{"formula": "Y2ScGaN4", "sg": "No. 8", "xc": "DFT (PBEsol)", "volume [Å³ per atom]": 12.6}
{"formula": "W2S3Se", "sg": "Pm", "case": "sheet, 2 layers", "xc": "rev-vdW-DF2", "hole mass (harmonic mean over directions) [m_e]": 1.119}
{"formula": "BaSr2Ti3O9", "sg": "P-3m1", "xc": "TPSS", "remark": "doubtful: it includes the strain energy of another functional's geometry", "formation energy [eV per atom]": -3.18}
{"formula": "In3GaSe4", "sg": "P3m1", "case": "P substituting for Se (site 2 of 4), 1 in 16", "xc": "PBE+D3(BJ)", "remark": "doubtful: the moment doesn't fit the electron count, so bands are partly filled on this k-mesh", "net spin moment of the cell [μB]": 0.556, "largest spin moment on one atom [μB]": 0.056}
{"formula": "ordered Sc0.5In0.5N", "sg": "No. 166", "xc": "DFT (PBEsol)", "formation energy [eV per atom]": -0.95}
{"formula": "Mo2S2SeTe", "sg": "P3m1", "case": "P substituting for S (site 2 of 2), 1 in 8", "xc": "vdW-DF-C09", "remark": "doubtful: it includes the strain energy of another functional's geometry", "substitution energy [eV]": 1.60}
{"formula": "Sb2S3", "sg": "No. 166", "xc": "HSEsol", "theoretical band gap [eV]": 0.48, "experiment": "Sb2S3 (orthorhombic): band gap = 1.7 eV (0 K, approximate)"}
{"formula": "Co2GeSi", "sg": "P21", "case": "(001) surface, 9.0 Å film", "xc": "AM05", "remark": "doubtful: it includes the strain energy of another functional's geometry", "surface energy [J/m²]": 2.36}